With r²SCAN on HSE06 geometries, we obtain for the N-Sc pair (N(O)–Sc(Hf)) in polar orthorhombic hafnium(IV) oxide (Pca2_1, no. 29) (charge +1, spin 1/2, on the O site with 3 Hf at a mean 2.10 Å, about C1 symmetry, nucleus: Sc with 6 O at 1.99 to 2.27 Å and 1 N at 2.08 Å, part of the defect, 2.08 Å from the atom with the most spin) (remark: transition-metal guests' couplings missed their lab check; the electron may be partly the host's own) an isotropic component of the ⁴⁵Sc hyperfine interaction of -10.6 MHz and an axial anisotropic part b of the scandium-45 hyperfine tensor (A∥ = a + 2b) of 3.66 MHz.